At the PET-OMAD-S (machine-learned potential) level, CuSiAsTe (space group R3m, #160) (remark: without LO-TO splitting) shows an ω_max(Γ) of 363 cm-1.
At the PET-OMat-S (machine-learned potential) level, NaLi2AgSr2S4 (space group Cm, #8) shows a formation energy from the elements of -1.4 eV per atom.
At the AK13 level, LiO2Cl (space group Cmcm, #63) (remark: doubtful) shows a hole conductivity effective mass (directional harmonic mean) of 5.297 m0.
At the HISS level, ordered ZrIn0.5Al0.5 (space group P4/mmm, #123) ((100) in-plane biaxial strain of -1%) shows a computed bandgap of 0.0 eV.
According to SCAN+rVV10, InGaTe3 (space group Cmc21, #36) (uniaxially strained by +4.5% along [100], zero transverse strain) has a computed bandgap of 0.4 eV.
At the r2SCAN level, Cs2Pb2BrCl5 (space group Cm, #8) (remark: without LO-TO splitting) shows an ω_max(Γ) of 224 cm-1.
According to r2SCAN+D3(BJ), BaSrI2Br2 (space group Pmn21, #31) (remark: doubtful: it includes the strain energy of another functional's geometry) has a ΔH_mix relative to BaIBr (Pnma) and SrIBr (Pnma) of 5.893 meV/atom.
At the r2SCAN level, IrNiCu2 (space group Pmm2) shows a cell volume per atom of 12 Å^3/atom.
At the LDA level, Ta2AgF12 (space group P-1, #2) shows a mean density of states in a window of roughly ±0.4 eV centred on EF of 0.219 states/eV per atom.
According to PBEsol, HfMoB4 (space group Immm, #71) has a resistivity ρ at 300 K of 13 μΩ·cm.
According to DD-RSH-CAM, BeCd2O3 (space group Imm2, #44) ((001) in-plane biaxial strain of -0.8%) has a computed bandgap of 2.9 eV.
At the PBEsol+DMFT level, TaV4W (space group F-43m, #216) shows a largest persistent d-electron local moment in the paramagnet of 0.000 μB, a highest instantaneous on-site magnetic moment of the d electrons of 1.847 μB and an effective mass enhancement of 1.177.
According to HSE06, Lu3NbO7 (space group Cmcm, #63) (remark: without LO-TO splitting) has an ω_max(Γ) of 945 cm-1.
According to LDA, Pt5SnSi (space group P4/mmm, #123) has a mean density of states in a window of roughly ±0.2 eV centred on EF of 0.150 states/eV per atom.
According to r2SCAN+D3(BJ), RbCsMgBr3Cl (space group Imm2, #44) (remark: doubtful) has a hole conductivity effective mass (directional harmonic mean) of 2.300 m0.
At the rVV10 level, 3R-NbS2 shows a mean density of states in a window of roughly ±0.2 eV centred on EF of 0.995 states/eV per atom and a mean carrier speed at the Fermi energy of 2.064 10⁵ m/s.
According to r2SCAN+D3(BJ), Na2PbI4 (space group Cmmm, #65) has a cell volume per atom of 38 Å^3/atom.
At the r2SCAN level, Ti2Cu2InGa (space group P-6m2) (on the lattice of Ti2Pd2InGa) shows a mean density of states in a window of roughly ±0.2 eV centred on EF of 0.814 states/eV per atom, a Drude plasma energy ħω_p averaged over directions of 3.940 eV, a bare in-plane plasma frequency ωp,ab of 2.316 eV, a c-axis Drude plasma frequency of 5.987 eV, a bulk resistivity × MFP, directional mean of 11.44 10⁻¹⁶ Ω m² and a product of resistivity and electron mean free path in the ab plane of 29.74 10⁻¹⁶ Ω m².
At the HSE06 level, W3S8O (space group Cmmm) shows a mean density of states in a window of roughly ±0.4 eV centred on EF of 0.355 states/eV per atom, a shear modulus (VRH average) of 48.76 GPa, a Young's modulus E in the Hill approximation of 123.5 GPa, a maximum phonon frequency at Γ (simulation cell) of 508.4 cm-1, a ν_VRH of 0.266 and a longitudinal sound speed in the polycrystalline material of 5.906 km s⁻¹.
According to r2SCAN, TaHf2Mo3Al2 (space group C2, #5) has an average Hf-site bond length (14 nearest neighbors) of 3.005 Å.
At the PBEsol level, BaLiN (space group I4mm, #107) shows a cell volume per atom of 19 Å^3/atom.
At the r2SCAN level, Ca3TaN3 (space group Cmcm) shows a computed smallest valence-to-conduction band gap at the same k-point of 1.001 eV.
According to revTPSS, HfAlC2 (space group P4/mmm, #123) has a formation energy from the elements of -0.2 eV per atom.
According to DD-r2SCANH, Li2Mg2TlGaO6 (space group C2) (+1.5% biaxial strain in the (001) plane) has a computed smallest valence-to-conduction band gap at the same k-point of 4.471 eV.